Computed values

| Formula | Space group | Case | Theory | Result |
|---|---|---|---|---|
| Zn2Hg2SSe3 | #156 | +1.6% biaxial strain in the (0001) plane | LDA | strain energy per atom 3.718 meV/atom; average in-plane stress (σxx + σyy)/2 (tensile > 0) 1.591 GPa |
| Ba2UMnS6 | #225 | +1.5% uniaxial strain along [110], other dimensions held | SevenNet-0 (machine-learned potential) | strain energy per atom 1.364 meV/atom; axial stress under uniaxial loading (tensile positive) 1.150 GPa |
| LaSc3As4Se4 | #6 | +2.25% biaxial strain in the (010) plane | N12 | strain energy per atom 7.906 meV/atom; average in-plane stress (σxx + σyy)/2 (tensile > 0) 2.870 GPa |
| Zr2MoSi2 | #127 | +3.6% shear strain between [110] and [001] | PET-OMAD-S (machine-learned potential) | strain energy per atom 7.794 meV/atom; tangential stress 4.200 GPa |